{"compound": "SnVS4", "space_group": "C2/m", "system": "2D sheet, 2L", "method": "DFT (LDA)", "D(E) averaged from about 0.2 eV below to about 0.2 eV above EF [states/eV per atom]": 0.405, "spin polarization near the Fermi level [%]": 58.66, "maximum atom-resolved spin moment [μB]": 0.842}
{"compound": "β-AuSe", "system": "(010) face, thickness t = 7.5 Å", "method": "DFT (PBEsol)", "D(E) averaged from about 0.2 eV below to about 0.2 eV above EF [states/eV per atom]": 0.476}
{"compound": "NiCoSi2", "space_group": "Pmc2_1", "system": "(010) face, thickness t = 11.6 Å", "method": "DFT (PBE)", "D(E) averaged from about 0.2 eV below to about 0.2 eV above EF [states/eV per atom]": 0.513}
{"compound": "AlCo", "space_group": "R-3m", "system": "(11-20) face, thickness t = 5.4 Å", "method": "DFT (PBEsol)", "D(E) averaged from about 0.2 eV below to about 0.2 eV above EF [states/eV per atom]": 1.032, "spin polarization near the Fermi level [%]": -49.32, "maximum atom-resolved spin moment [μB]": 1.088}
{"compound": "FeB4", "space_group": "Pnnm", "system": "(010) face, thickness t = 10.5 Å", "method": "SCAN", "remark": "doubtful", "D(E) averaged from about 0.2 eV below to about 0.2 eV above EF [states/eV per atom]": 0.229}
{"compound": "Ru2Pt", "space_group": "Immm", "system": "(001) surface, 4.1 Å film", "method": "DFT (PBEsol)", "D(E) averaged from about 0.2 eV below to about 0.2 eV above EF [states/eV per atom]": 1.734}
{"compound": "Al3Rh", "space_group": "Pm-3m", "system": "(111) face, thickness t = 6.7 Å", "method": "WC", "D(E) averaged from about 0.2 eV below to about 0.2 eV above EF [states/eV per atom]": 0.419}
{"compound": "NiSi", "space_group": "Pmmn", "system": "(100) surface, 17.7 Å film", "method": "optB88-vdW", "D(E) averaged from about 0.2 eV below to about 0.2 eV above EF [states/eV per atom]": 0.306}
{"compound": "HfN", "space_group": "P6_3/mmc", "system": "(10-10) face, thickness t = 5.5 Å", "method": "AM05", "remark": "doubtful", "D(E) averaged from about 0.2 eV below to about 0.2 eV above EF [states/eV per atom]": 0.297}
{"compound": "NiCu", "space_group": "P-6m2", "system": "(11-20) surface, 3.7 Å film", "method": "DFT (PBEsol)", "D(E) averaged from about 0.2 eV below to about 0.2 eV above EF [states/eV per atom]": 1.043, "spin polarization near the Fermi level [%]": -63.34, "maximum atom-resolved spin moment [μB]": 0.611}
{"compound": "In4Cu", "space_group": "Ccce", "method": "DFT (LDA)", "D(E) averaged from about 0.2 eV below to about 0.2 eV above EF [states/eV per atom]": 0.352}
{"compound": "Mo2W", "space_group": "Fmmm", "system": "(001) face, thickness t = 13.3 Å", "method": "LDA (VWN)", "D(E) averaged from about 0.2 eV below to about 0.2 eV above EF [states/eV per atom]": 0.778}
{"compound": "hcp Cu", "method": "LDA (VWN)", "D(E) averaged from about 0.2 eV below to about 0.2 eV above EF [states/eV per atom]": 0.334, "⟨vF⟩ [10⁵ m/s]": 9.557}
{"compound": "ordered Hf0.5Zr0.5Au2", "space_group": "C2/m", "method": "DFT (PBEsol)", "D(E) averaged from about 0.2 eV below to about 0.2 eV above EF [states/eV per atom]": 0.487}
{"compound": "α-Ti", "system": "(0001) face, thickness t = 18.6 Å", "method": "DFT (r2SCAN)", "D(E) averaged from about 0.2 eV below to about 0.2 eV above EF [states/eV per atom]": 1.252}
{"compound": "TiAu", "system": "(110) film, about 7 Å thick", "method": "DFT (r2SCAN)", "D(E) averaged from about 0.2 eV below to about 0.2 eV above EF [states/eV per atom]": 0.836, "spin polarization near the Fermi level [%]": 27.68, "maximum atom-resolved spin moment [μB]": 1.007}
{"compound": "MnSe2", "space_group": "Pa-3", "system": "(001) face, thickness t = 5.8 Å", "method": "DFT (LDA)", "remark": "not the ground state; doubtful", "D(E) averaged from about 0.2 eV below to about 0.2 eV above EF [states/eV per atom]": 0.289, "spin polarization near the Fermi level [%]": -78.52}
{"compound": "WMoSi4", "space_group": "Cmmm", "method": "DFT (PBEsol)", "D(E) averaged from about 0.2 eV below to about 0.2 eV above EF [states/eV per atom]": 0.080}
{"compound": "CdO", "space_group": "Fm-3m", "method": "revPBE+D3(BJ)", "D(E) averaged from about 0.2 eV below to about 0.2 eV above EF [states/eV per atom]": 0.032}
{"compound": "rock-salt TaC", "space_group": "Fm-3m", "system": "(110) surface, 7.8 Å film", "method": "DFT (PBEsol)", "remark": "doubtful: the k-mesh, or the interpolation on it, may be too coarse", "D(E) averaged from about 0.2 eV below to about 0.2 eV above EF [states/eV per atom]": 0.434}
{"compound": "SnGe3", "space_group": "P3m1", "method": "DFT (r2SCAN)", "D(E) averaged from about 0.2 eV below to about 0.2 eV above EF [states/eV per atom]": 0.047}
{"compound": "NiPtGeSi", "space_group": "P2_1/m", "system": "(010) face, thickness t = 5.3 Å", "method": "DFT (PBEsol)", "D(E) averaged from about 0.2 eV below to about 0.2 eV above EF [states/eV per atom]": 0.502}
{"compound": "SnVS3Se", "space_group": "P2_1/m", "system": "2D sheet, layer count 1", "method": "PBE+D3(BJ)", "D(E) averaged from about 0.2 eV below to about 0.2 eV above EF [states/eV per atom]": 0.480, "spin polarization near the Fermi level [%]": 54.65, "maximum atom-resolved spin moment [μB]": 0.806}
{"compound": "Ta4GaSe8", "space_group": "F-43m", "system": "(001) face, thickness t = 10.3 Å", "method": "DFT (PBE)", "D(E) averaged from about 0.2 eV below to about 0.2 eV above EF [states/eV per atom]": 0.357}
{"compound": "TiNiGe2", "system": "(110) film, about 10 Å thick (on the ordered crystal's own axes), with Ir for the outermost Ni", "method": "r2SCAN+SOC", "D(E) averaged from about 0.2 eV below to about 0.2 eV above EF [states/eV per atom]": 0.596}
{"compound": "orthorhombic PtSi", "space_group": "Pnma", "system": "(100) surface, 5.6 Å film", "method": "DFT (PBEsol)", "D(E) averaged from about 0.2 eV below to about 0.2 eV above EF [states/eV per atom]": 0.551}
{"compound": "Tl2CO", "space_group": "P3m1", "system": "(11-20) face, thickness t = 5.8 Å", "method": "DFT (PBE)", "D(E) averaged from about 0.2 eV below to about 0.2 eV above EF [states/eV per atom]": 0.323}
{"compound": "Au", "space_group": "Im-3m", "method": "PBE+D3", "D(E) averaged from about 0.2 eV below to about 0.2 eV above EF [states/eV per atom]": 0.279, "⟨vF⟩ [10⁵ m/s]": 14.18}
{"compound": "ordered Ba0.75Sr0.25", "space_group": "Fm-3m", "system": "(110) face, thickness t = 10.3 Å", "method": "PBE+D3(BJ)", "D(E) averaged from about 0.2 eV below to about 0.2 eV above EF [states/eV per atom]": 1.353}
{"compound": "NbSe2", "space_group": "P6_3/mmc", "system": "2D sheet, 2L", "method": "DFT (PBE)", "D(E) averaged from about 0.2 eV below to about 0.2 eV above EF [states/eV per atom]": 0.850}
{"compound": "PtPdSi", "space_group": "I-4m2", "system": "(100) surface, 8.2 Å film", "method": "PW91", "D(E) averaged from about 0.2 eV below to about 0.2 eV above EF [states/eV per atom]": 0.420}
{"compound": "NbTiO4", "space_group": "Cmmm", "system": "(100) face, thickness t = 10.0 Å", "method": "WC", "D(E) averaged from about 0.2 eV below to about 0.2 eV above EF [states/eV per atom]": 0.453}